trigonal Cd3Zn3S2Se4 [#156]; Stillinger-Weber (force field); min. optical phonon freq. at Γ (imag. as negative) 36.54 cm⁻¹